First-principles data

* Hf2Zr5C3N4 in R3m, No. 160, 4 GPa: PET-OMat-S (machine-learned potential) V/N 12.2 Å³ per atom
* La2GeCl2 in R-3m, +2.4% biaxial strain in the (0001) plane: rev-vdW-DF2 V/N 31.0 Å³ per atom
* MoFe3 in Cmcm, No. 63: MACE-MPA-0 (machine-learned potential) V/N 12.6 Å³ per atom
* Sb3S3O2 in I4/mmm, No. 139: r²SCAN+D3(BJ) V/N 18.7 Å³ per atom